| crystal | space group | theory | remark | result | experimental value |
|---|---|---|---|---|---|
| IrLaH₆ | R3̄m | r2SCAN meta-GGA | - | density 7.24 g/cm³; energy above competing phases 102 meV/atom; cohesive energy 3.64 eV/atom | - |
| TiMn₂Mg₃O₆ | C2 | r2SCAN+U | - | density 4.46 g/cm³; energy above competing phases 139 meV/atom | - |
| PbScO₄B | P2₁/m | r2SCAN meta-GGA | - | calculated band gap 3.7 eV | - |
| K₃YB₂O₆ | Pnnm | diffusion Monte Carlo on cohesion (with LDA's fixed nodes, against r2SCAN) | - | correction by diffusion Monte Carlo to the cohesive energy 0.05 eV per atom | - |
| Mn₄F₁₃ | P1 | r2SCAN+rVV10 | - | density 3.90 g/cm³; cohesive energy 4.26 eV/atom | - |
| Cu2ZnTiS4 | I-4 | r2SCAN meta-GGA | - | formation energy -0.9 eV per atom | - |
| MnNi3CuGa | C2 | r2SCAN meta-GGA | - | net magnetic moment 0.9 μB per atom | - |
| V₂Ba₂Na₃Se₈ | P2 | r2SCAN meta-GGA | - | formation energy -1.4 eV per atom | - |
| BaTl₃Cl₅ | I4/mmm | r2SCAN+rVV10 | - | density 5.84 g/cm³; cohesive energy 3.55 eV/atom | - |
| Ta2NiH | I4/mcm | r2SCAN meta-GGA | - | bulk modulus 237 GPa | - |
| Zn₁₅Ca₂Ge₂ | R3̄m | r2SCAN meta-GGA | - | volume 16 Å³ per atom | - |
| SnMgCs₂S₄ | C2 | PET-MAD, harmonic (on a structure that the potential relaxed and DFT didn't) | - | lowest optical phonon at Γ (negative if imaginary) by a learned potential 29 cm⁻¹; highest phonon at Γ without the LO shift by a learned potential 395 cm⁻¹; lowest phonon among the waves that double the cell (negative if imaginary) by a learned potential 23 cm⁻¹; most imaginary phonon (negative, or 0 if there is none) by a learned potential 0 cm⁻¹; top of the phonon spectrum by a learned potential 398 cm⁻¹; mean phonon frequency by a learned potential 166 cm⁻¹ | - |
| TlCoCl4 | P1 | r2SCAN+U | - | density 3.96 g/cm³; energy above competing phases 150 meV/atom; states at Fermi level 0.38 per eV per atom | - |
| chalcopyrite CdSnAs2 | I-42d | DFT (PBE) | - | volume 29 Å³ per atom | - |
| SrCO₃ (strontium carbonate) | R3m | HSE06 hybrid DFT | - | formation energy -2.3 eV per atom | SrCO3 (SOL-A): formation enthalpy = -291.55 kcal/mol, or -2.5286 eV/atom (298 K) |
| VBr₄ (vanadium(IV) bromide) | P2/m | r2SCAN+rVV10 | the magnetic order is undecided | largest atomic moment 1.12 μB; magnetisation 0.08 T; lead of parallel spins over the best other order 1 meV per magnetic atom | - |